- TiNb4C4 (I4/m), +2% uniaxial strain along [110]: optB86b-vdW theoretical energy band gap 0.00 eV
- trigonal NiRe₂O₈ (nickel perrhenate) (No. 147), ++− spin pattern: HSE06 theoretical energy band gap 4.68 eV
- orthorhombic GaAl₄AsSb₄ (No. 44): HSE06 theoretical energy band gap 1.32 eV
- NbVRu4Zn2 (P4/mmm): PBEsol theoretical energy band gap 0.00 eV
- monoclinic intermetallic RhCu₅ (No. 12): LAK theoretical energy band gap 0.00 eV
- As3Cl14Br (I4/m): r2SCAN0 theoretical energy band gap 2.51 eV
- tetragonal lanthanum nickel sulfide (LaNi₂S₄) (No. 88), (001)-layered antiferromagnetic order: HSE06 (remark: doubtful) theoretical energy band gap 0.85 eV
- AlGa4NP4 (P1), -2.4% biaxial strain in the (001) plane, other dimensions held: AK13 theoretical energy band gap 2.48 eV
- Sn8S5SeTe2 (P2/m): r2SCAN theoretical energy band gap 0.00 eV
- monoclinic Ag₂VPO₆ (No. 12): HLE17 theoretical energy band gap 1.95 eV
- trigonal ZrSeTe (No. 156): r2SCAN+rVV10 theoretical energy band gap 0.00 eV
- trigonal niobium zirconium bismuth phosphide (Nb₃ZrBi₂P₂) (No. 156): OFR2 theoretical energy band gap 0.00 eV